DFT results

Within transition-state theory on r²SCAN+rVV10, MoOF4 adsorbed on a-SiO2 with a surface OH coverage of 4.1 per nm² (1.45 nm² cell, gas at 10 Pa) (remark: not checked against measurements; one patch of a glass that a learned potential made; the slab has a lower form) is found to have a log10 of the equilibrium site occupancy (fraction of sites) by the intact molecule at 250 °C, neglecting reactions of -3.9.
Within TASK on r²SCAN geometries, F-43m InAs with [P_As] = 1.1×10²¹ cm⁻³ (6.25% of As sites) (periodic array of neutral dopants, at the undoped r2SCAN+rVV10 lattice, no spin-orbit coupling) (remark: not checked against measurements) is found to have a root-mean-square matrix element for electron scattering by dopants, multiplied by the cell volume, at wavevector transfer 1.03 Å⁻¹ and 1.19 eV from the band edge of 6 eV Å³.
Within PBE0-D3(BJ)//ωB97X-D3(BJ), dissociative ionization of gas-phase LuOF by electron impact to give LuF⁺ + O + 2e⁻ (remark: not checked against measurements) is found to have a 0 K thermochemical threshold energy of 12.13 eV.
gaseous BCl2SiCl3 was studied in ωB97X-D3(BJ), where its μ_tot equals 0.88 D.
Within r2SCAN, amorphous Ti42Si8N50 (remark: not checked against measurements; a learned potential made the glass) is found to have a density of 4.37 g/cm³ and a rough bulk modulus of 180 GPa.
wz-Ga0.75Sc0.25N with a cation-site Lu concentration of 12.5% (stress-free, one quasi-random Ga30Sc12Lu6N48 cell) was studied in r²SCAN+rVV10 (remark: this method missed its lab check), where its high-frequency dielectric constant perpendicular to the c axis equals 5.81 and its optical dielectric constant along the c-axis equals 6.02.
orthorhombic IrGe (iridium germanide) [Pnma, no. 62] (r2SCAN structure, axes b < a < c) was studied in r²SCAN + SOC, where its ballistic conductance per unit area across the (001) plane equals 0.593 ×10¹⁵ S/m², its ballistic conductance per unit area across the (100) plane equals 0.476 ×10¹⁵ S/m², its ballistic conductance per unit area across the (010) plane equals 0.768 ×10¹⁵ S/m², its ballistic conductance per unit area across the (110) plane equals 0.719 ×10¹⁵ S/m², its ballistic conductance per unit area across the (101) plane equals 0.507 ×10¹⁵ S/m² and its ballistic conductance per unit area across the (011) plane equals 0.759 ×10¹⁵ S/m².
Within r²SCAN+rVV10, the reaction Ru(C6H6)(chd) → C12H13Ru* + H* (by C-H scission; Ru(C6H6)(chd) = (benzene)(1,3-cyclohexadiene)ruthenium) at a full inhibitor layer of aniline (bound by aniline → C6H6N* + ½ H2; 1.9 per nm²) on clean Ru(0001) (1.57 nm² cell) (remark: a spectator ligand has slipped on or left its metal; an unconfirmed saddle) is found to have a reacting C···H separation at the transition state of 1.30 Å, a reacting H···Ru separation at the transition state of 1.77 Å and a reacting C···Ru separation at the transition state of 2.20 Å.
A Ga atom (bonded to 4 O at 1.84 to 1.91 Å) in amorphous InGaZnO4 (cooled at 3 K/ps) (defect-free, quenched sample 8) was studied in r²SCAN with semicore states (remark: such values missed their lab check; a learned potential made the glass), where its C_Q (e²qQ/h) of ⁷¹Ga equals -22.1 MHz.
Within ωB97M-V//ωB97X-D3(BJ), gaseous RuH2(PF3)2 (name: dihydridobis(trifluorophosphine)ruthenium) is found to have a proportion of Ru 4d character in the vertically ionised molecular orbital of 99 % and a √⟨r²⟩ of the orbital emptied upon vertical ionization of 1.1 Å.
the reaction MoCl5(g) + Si2H6(g) → Mo(SiH3)Cl4(g) + SiH3Cl(g) was studied in ωB97X-D3(BJ), where its entropy of reaction at 298 K and 1 bar equals 9.7 J/(mol K) and its change in zero-point energy on reaction equals 3.4 kJ/mol.
Within r2SCAN, Al on Ga's site next to interstitial H in wurtzite GaN [P63mc] (charge -1, atom: N with 3 Ga at 1.91 to 1.97 Å and 1 Al at 1.92 Å, 1.9 Å from the defect) is found to have a QTAIM atomic charge of N in the ground state of -1.79 e and a Bader charge difference Δq of N (defective minus pristine crystal) of -0.18 e.
Within r²SCAN + a Boltzmann size-effect model, tetragonal ZrCo2Si2 (zirconium cobalt silicide) [I4/mmm, no. 139] ((111) top surface, current in that plane and perpendicular to [1-10], single crystal with fully diffuse surfaces) (remark: not checked against measurements; its bulk resistivity comes from a calculation that missed its lab check) is found to have a ρ(295 K) of a square wire, w = h = 5 nm of 23.4 μΩ·cm, a ρ(295 K) of a square wire, w = h = 10 nm of 15.6 μΩ·cm and a ρ(295 K) of a square wire, w = h = 20 nm of 11.7 μΩ·cm.
Within r²SCAN + T-matrix and Boltzmann transport, Ni replacing Sn in rutile SnO2 (neutral, 1e20 defects/cm³, averaged over directions) (remark: this method missed its lab check) is found to have a lattice thermal conductivity reduction at 300 K of 17 % and an additional thermal resistivity at 300 K of 4.5 m K/kW.
Within ωB97M-V/SMD//B3LYP-D4, the intermediate in the aqueous cleavage of the Si-O bond of Si(OH)2F-OSiH3 (a cluster model of SiO2) by acid hydrolysis with H3O⁺ (no further explicit waters, etchant at 1 mol/L, associative path; at this point: adduct) is found to have a WBI of the Si–O bond to the leaving group of 0.41, an IAO atomic charge at the Si centre of 1.98 e and an IAO partial charge of the leaving oxygen atom of -0.80 e.
Within HSE06, an interstitial Hf atom in diamond cubic Si (charge 0, spin 1, about C3v symmetry, nucleus: Si with 4 Si at 2.31 to 2.46 Å and 1 Hf at 2.52 Å, 2.52 Å from the atom with the most spin, mean of 3 alike) (remark: the ground state is unsure; sensitive to the k-mesh) is found to have a net spin within the atom's Voronoi cell of 0.053 electrons, a PAW-sphere s spin population of the atom of 0.002 electrons, a p-projected spin magnetization within the atom's PAW sphere of -0.005 electrons and a N_d↑ − N_d↓ in the atom's PAW sphere of 0.012 electrons.
Within ωB97M-V with measured sublimation enthalpies and rev-vdW-DF2's formation energy of the solid, the reaction Ni(tmeda)Cl2(g) + 2 SiH4(g) → NiSi(s) + tmeda(g) + SiCl2(g) + 4 H2(g) (tmeda: tetramethylethylenediamine) (remark: this method missed its lab check) is found to have an enthalpy of reaction at 298 K of -0.16 eV.
Within rev-vdW-DF2 on r²SCAN+rVV10 geometries, the reaction Si-CH3 + HCl → Si-Cl + CH4 of one molecule with one Si-CH3 bond in hydrogenated amorphous silicon carbonitride (a-SiCN:H, 39 at.% H, Si36N22C28H54 cell) (at one 1.87 Å bond picked for a low transition state, with the attacked Si bonded to 1 N and 3 C, and the leaving C to 3 H and 1 Si at angles of 111°, 111° and 112° to the bond) (remark: not checked against measurements; the glass is a bond-switching model) is found to have a relative energy ΔE of the reactant complex (free gas + empty glass = 0) of -0.26 eV.
Within LC-ωPBE-D3(BJ)/SMD//B3LYP-D4, the aqueous cleavage of the Ga-Sb bond of GaCl2(H2O)-SbH2 (a cluster model of GaSb) by HBr (3 further explicit waters, etchant at 1 mol/L, its parts already together, a path on which the metal first binds the new group) (remark: this method missed its lab check; the metal has fewer neighbors than in many solids, so may react far more easily than its film; the metal may hold too few waters; ωB97M-V's barriers on metals are below measured ones) is found to have an activation free energy at 25 °C (largest rise from the reactants or any earlier minimum) of 60.6 kJ/mol and a log10 k (Eyring, per bond, k in s⁻¹, 25 °C, 1 M preassociated etchant) of 2.2.
Within ωB97M-V/C-PCM//B3LYP-D4, the cleavage of the B–O bond in the borosilicate glass model cluster B(OH)F–OSi(OH)3 by aqueous F⁻ (3 further explicit waters, etchant at 1 mol/L, associative path) (remark: this method missed its lab check; the change with temperature is unreliable; rough, as its top isn't a saddle) is found to have a common logarithm of the transition-state theory (TST) rate per bond per second in 1 molar etchant at 80 °C of -2.5.
Within BEEF-vdW on rescaled rev-vdW-DF2 geometries, atomic Cl on the stepped Mo(321) surface (1.8 Cl atoms/nm², most stable site) (remark: the same calculation in rev-vdW-DF2 missed its lab check on pure metals) is found to have an adsorption energy (Cl taken from gaseous HCl minus ½ H2, negative if exothermic) of -2.28 eV.
Within optB88-vdW//rev-vdW-DF2, SiN(C(CH3)(NCH3))(CH3) adsorbed on Sc/Si-terminated ScSi(010) (axes c < a < b) (remark: the same calculation in rev-vdW-DF2 missed its lab check; the program warned about an electronic state) is found to have an E_form using CH4, NH3, SiH4 and H2 gases as references of 2.32 eV.
Within r²SCAN on r²SCAN+rVV10 geometries, a freestanding (111)-oriented HfO2 thin film 3 cation layers thick, cut from the ferroelectric orthorhombic Pca2_1 phase (polar axis c, with 4 × (O replaced by 2 F) on each face per 45 Å² cell, faces named by its polarization as cut) (remark: not checked against measurements) is found to have a total energy of the corresponding bulk phase relative to the bulk m-phase (P21/c) of 61.7 meV per cation.
The etch step (*Ge)2GeBr2 + HF(g) → (*Ge)GeBr2F + *GeH (HF breaking the Ge-Ge back bond; once the site has reacted with 1 Br2) on Br-terminated Ge(100)-(2×1) (one Br per dimer atom) (1.28 nm² cell) was studied in r²SCAN+rVV10 (remark: includes the strain of a crowded layer; its k-points omit Γ, so the gap may be too wide), where its HOMO level of the slab before the etch step (E_vac = 0) equals -5.97 eV and its position of the slab's lowest empty level prior to reaction, with the vacuum level set to zero equals -4.90 eV.